Simulation summary

At the optB88-vdW level, Ca4Sn6AlZn (P1) shows a ΔEf of -0.5 eV/atom. According to r2SCAN+SOC, Rb₄AuICl₂ (P2/m, no. 10) has a ΔEf of -1.6 eV/atom. At the PET-OMat-S (machine-learned potential) level, NiCN2 (P-6m2) shows a ΔEf of 0.2 eV/atom. At the r2SCAN+SOC level, In₂B₄As₃Sb₃ (P3m1, no. 156) shows a ΔEf of 0.2 eV/atom.